Simulation summary

| crystal | case | functional | remark | result |
|---|---|---|---|---|
| amorphous multicomponent oxide with In, Ga and Zn cations in a mole ratio of 1:2:1 | O atom (bonded to 1 In and 2 Ga; 3.32 Å from the defect) at an O vacancy (charge 0; the missing O was bonded to 3 In and 1 Ga; nearest metals In at 1.3 Å, Ga at 2.0 Å, In at 2.4 Å, In at 2.5 Å and Zn at 3.1 Å) | r2SCAN meta-GGA | such values missed their lab check; a learned potential made the glass | nuclear quadrupole coupling constant C_Q of ¹⁷O 5.55 MHz; quadrupolar asymmetry 0.31 |
| a-InGaZnO4 at a low density of 5.24 g/cm³ | O atom (bonded to 2 In, 1 Ga and 1 Zn at 1.82 to 2.65 Å), no defects, quench #6 | HSE06 on r2SCAN geometries | such values missed their lab check; a learned potential made the glass | nuclear quadrupole coupling constant C_Q of ¹⁷O -4.49 MHz |
| amorphous indium zinc oxide with an atomic In:Zn ratio of 1:3 | O atom (bonded to 2 In and 2 Zn; 2.43 Å from the defect) at interstitial H (charge -1; as a hydroxyl; nearest metals Zn at 2.2 Å, Zn at 2.3 Å, In at 2.5 Å, In at 2.6 Å and In at 2.6 Å) | LAK on r2SCAN geometries | such values missed their lab check; a learned potential made the glass; it may ionize in a larger cell; metals trap two of the electrons, and in HSE06 such forms are almost never as stable as charge +1; includes a lasting rearrangement of the glass | nuclear quadrupole coupling constant C_Q of ¹⁷O 1.69 MHz |
| amorphous multicomponent oxide with In, Ga and Zn cations in a mole ratio of 2:1:1 | O atom (bonded to 4 In at 2.04 to 2.35 Å), no defects, quench #6 | r2SCAN with semicore states | such values missed their lab check; a learned potential made the glass | nuclear quadrupole coupling constant C_Q of ¹⁷O -2.36 MHz |
| amorphous In-Zn oxide (In:Zn = 1:1) | O atom (bonded to 2 In and 2 Zn; 3.87 Å from the defect) at an O vacancy holding two H (charge +2; as one H on metal and a hydroxyl; the missing O was bonded to 2 In and 1 Zn; nearest metals Zn at 1.9 Å, In at 2.0 Å, In at 2.3 Å, In at 3.2 Å and In at 3.4 Å) | HSE06 on r2SCAN geometries | such values missed their lab check; a learned potential made the glass | nuclear quadrupole coupling constant C_Q of ¹⁷O 2.83 MHz |
| amorphous multicomponent oxide with In, Ga and Zn cations in a mole ratio of 10:1:1 | O atom (bonded to 4 In; 3.81 Å from the defect) at an O vacancy holding one H (charge +1; as H on metal; the missing O was bonded to 4 In; nearest metals In at 2.1 Å, In at 2.2 Å, In at 2.3 Å, In at 2.6 Å and In at 3.5 Å) | LAK on r2SCAN geometries | such values missed their lab check; a learned potential made the glass | nuclear quadrupole coupling constant C_Q of ¹⁷O 2.81 MHz |
| amorphous In-Ga-Zn oxide (In:Ga:Zn = 2:3:1) | O atom (bonded to 3 Ga; 2.86 Å from the defect) at interstitial H (charge -1; as a hydroxyl; nearest metals Zn at 2.5 Å, Ga at 2.6 Å, In at 2.8 Å, In at 2.9 Å and In at 3.0 Å) | HSE06 on r2SCAN geometries | such values missed their lab check; a learned potential made the glass; metals trap two of the electrons, and in HSE06 such forms are almost never as stable as charge +1; includes a lasting rearrangement of the glass | nuclear quadrupole coupling constant C_Q of ¹⁷O 5.55 MHz |
| amorphous multicomponent oxide with In, Ga and Zn cations in a mole ratio of 5:1:6 | O atom (bonded to 1 In, 1 Ga and 2 Zn; 3.50 Å from the defect) at an O vacancy (charge +2; the missing O was bonded to 2 In and 2 Zn; nearest metals In at 2.2 Å, Zn at 2.2 Å, Zn at 2.2 Å, In at 2.3 Å and Zn at 3.6 Å) | r2SCAN meta-GGA | such values missed their lab check; a learned potential made the glass; includes a lasting rearrangement of the glass | nuclear quadrupole coupling constant C_Q of ¹⁷O -1.64 MHz; quadrupolar asymmetry 0.45 |
| amorphous gallium zinc oxide with an atomic Ga:Zn ratio of 1:5 | O atom (neighbours Zn at 1.90 Å (which has 4 O), Zn at 1.94 Å (3 O), Zn at 2.01 Å (4 O), Zn at 2.06 Å (3 O); 2.82 Å from the defect) at an O vacancy (charge 0; the missing O was bonded to 4 Zn; nearest metals Zn at 1.5 Å, Zn at 1.7 Å, Zn at 2.0 Å, Zn at 2.1 Å and Zn at 2.8 Å) | r2SCAN meta-GGA | such values missed their lab check; a learned potential made the glass; the sign means little, as η is near 1 | nuclear quadrupole coupling constant C_Q of ¹⁷O -2.91 MHz; quadrupolar asymmetry 0.91 |
| amorphous multicomponent oxide with In, Ga and Zn cations in a mole ratio of 4:2:3 | O atom (bonded to 2 Ga and 1 Zn; 3.68 Å from the defect) at an O vacancy holding two H (charge 0; as two H on metals; the missing O was bonded to 4 In; nearest metals In at 2.1 Å, In at 2.2 Å, In at 2.6 Å, In at 2.6 Å and In at 3.3 Å) | LAK on r2SCAN geometries | such values missed their lab check; a learned potential made the glass | nuclear quadrupole coupling constant C_Q of ¹⁷O 5.46 MHz |
| amorphous gallium zinc oxide with an atomic Ga:Zn ratio of 1:2 | O atom (bonded to 1 Ga and 3 Zn; 3.49 Å from the defect) at interstitial H (charge -1; as a hydroxyl; nearest metals Zn at 2.3 Å, Zn at 2.4 Å, Ga at 2.6 Å, Ga at 2.6 Å and Ga at 2.9 Å) | LAK on r2SCAN geometries | such values missed their lab check; a learned potential made the glass; metals trap two of the electrons, and in HSE06 such forms are almost never as stable as charge +1; the sign means little, as η is near 1 | nuclear quadrupole coupling constant C_Q of ¹⁷O -2.74 MHz |
| amorphous multicomponent oxide with In, Ga and Zn cations in a mole ratio of 1:1:4 | O atom (bonded to 1 In and 3 Zn at 1.95 to 2.27 Å), no defects, quench #1 | HSE06 on r2SCAN geometries | such values missed their lab check; a learned potential made the glass | nuclear quadrupole coupling constant C_Q of ¹⁷O -2.07 MHz |
| amorphous multicomponent oxide with In, Ga and Zn cations in a mole ratio of 1:3:6 | O atom (bonded to 1 In, 1 Ga and 1 Zn; 3.33 Å from the defect) at an O vacancy (charge 0; the missing O was bonded to 2 In, 1 Ga and 1 Zn; nearest metals Zn at 1.8 Å, In at 1.8 Å, Ga at 2.3 Å, In at 2.6 Å and Zn at 3.3 Å) | r2SCAN meta-GGA | such values missed their lab check; a learned potential made the glass; it may ionize in a larger cell | nuclear quadrupole coupling constant C_Q of ¹⁷O 4.56 MHz; quadrupolar asymmetry 0.71 |
| amorphous multicomponent oxide with In, Ga and Zn cations in a mole ratio of 1:3:2 | O atom (bonded to 2 Ga and 1 Zn; 2.80 Å from the defect) at an O vacancy holding one H (charge +1; as H on metal; the missing O was bonded to 1 In and 3 Ga; nearest metals Ga at 1.6 Å, Ga at 2.3 Å, In at 2.4 Å, Ga at 2.5 Å and Ga at 3.1 Å) | LAK on r2SCAN geometries | such values missed their lab check; a learned potential made the glass | nuclear quadrupole coupling constant C_Q of ¹⁷O 4.32 MHz |
| amorphous multicomponent oxide with In, Ga and Zn cations in a mole ratio of 2:2:1 | O atom (bonded to 1 In and 2 Ga at 1.81 to 2.09 Å), no defects, quench #2 | r2SCAN with semicore states | such values missed their lab check; a learned potential made the glass | nuclear quadrupole coupling constant C_Q of ¹⁷O 5.13 MHz |
| amorphous Ga2O3 | O atom (bonded to 3 Ga; to 2 Ga without the defect; 2.27 Å from the defect) at interstitial H (charge -1; as H on metal; nearest metals Ga at 1.5 Å, Ga at 1.9 Å, Ga at 2.9 Å, Ga at 3.2 Å and Ga at 3.3 Å) | r2SCAN meta-GGA | such values missed their lab check; a learned potential made the glass; usually not the lowest form at this charge | nuclear quadrupole coupling constant C_Q of ¹⁷O 5.71 MHz; quadrupolar asymmetry 0.82 |
| amorphous indium gallium oxide with an atomic In:Ga ratio of 1:1 | O atom (bonded to 3 Ga at 1.90 to 1.96 Å), no defects, quench #2 | HSE06 on r2SCAN geometries | such values missed their lab check; a learned potential made the glass | nuclear quadrupole coupling constant C_Q of ¹⁷O 4.58 MHz |
| amorphous multicomponent oxide with In, Ga and Zn cations in a mole ratio of 3:1:2 | O atom (bonded to 4 In at 2.10 to 2.29 Å), no defects, quench #1 | r2SCAN with semicore states | such values missed their lab check; a learned potential made the glass | nuclear quadrupole coupling constant C_Q of ¹⁷O 2.94 MHz |
| amorphous indium zinc oxide with an atomic In:Zn ratio of 2:1 | O atom (bonded to 3 In and 1 Zn at 1.91 to 2.27 Å), no defects, quench #2 | LAK on r2SCAN geometries | such values missed their lab check; a learned potential made the glass | nuclear quadrupole coupling constant C_Q of ¹⁷O -1.67 MHz |
| amorphous indium gallium oxide with an atomic In:Ga ratio of 3:1 | O atom (bonded to 3 In and 1 Ga; 2.72 Å from the defect) at an O vacancy holding one H (charge -1; as H on metal; the missing O was bonded to 3 In and 1 Ga; nearest metals In at 2.0 Å, Ga at 2.1 Å, In at 2.5 Å, In at 3.3 Å and In at 3.6 Å) | r2SCAN meta-GGA | such values missed their lab check; a learned potential made the glass; it may ionize in a larger cell; metals trap two of the electrons, and in HSE06 such forms are almost never as stable as charge +1; includes a lasting rearrangement of the glass | nuclear quadrupole coupling constant C_Q of ¹⁷O -2.80 MHz; quadrupolar asymmetry 0.85 |
| amorphous gallium zinc oxide with an atomic Ga:Zn ratio of 1:1 | O atom (bonded to 4 Zn; 3.14 Å from the defect) at an O vacancy holding two H (charge +2; as one H on metal and a hydroxyl; the missing O was bonded to 2 Ga and 2 Zn; nearest metals Ga at 1.8 Å, Zn at 2.6 Å, Zn at 2.9 Å, Ga at 3.0 Å and Zn at 3.1 Å) | r2SCAN meta-GGA | such values missed their lab check; a learned potential made the glass | nuclear quadrupole coupling constant C_Q of ¹⁷O 1.74 MHz; quadrupolar asymmetry 0.20 |
| amorphous In-Ga-Zn oxide (In:Ga:Zn = 2:1:3) | O atom (bonded to 3 In and 1 Zn at 2.01 to 2.36 Å), defect-free, quenched sample 1 | r2SCAN meta-GGA | such values missed their lab check; a learned potential made the glass | nuclear quadrupole coupling constant C_Q of ¹⁷O 2.00 MHz; quadrupolar asymmetry 0.21 |
| amorphous multicomponent oxide with In, Ga and Zn cations in a mole ratio of 1:1:2 | O atom (bonded to 4 In at 2.21 to 2.34 Å), no defects, quench #6 | HSE06 on r2SCAN geometries | such values missed their lab check; a learned potential made the glass | nuclear quadrupole coupling constant C_Q of ¹⁷O 4.66 MHz |
| amorphous gallium zinc oxide with an atomic Ga:Zn ratio of 2:1 | O atom (bonded to 2 Ga and 1 Zn; 3.61 Å from the defect) at interstitial H (charge -1; as a hydroxyl; nearest metals Zn at 2.4 Å, Zn at 2.5 Å, Zn at 2.6 Å, Zn at 2.8 Å and Ga at 2.8 Å) | HSE06 on r2SCAN geometries | such values missed their lab check; a learned potential made the glass; metals trap two of the electrons, and in HSE06 such forms are almost never as stable as charge +1; includes a lasting rearrangement of the glass | nuclear quadrupole coupling constant C_Q of ¹⁷O 4.39 MHz |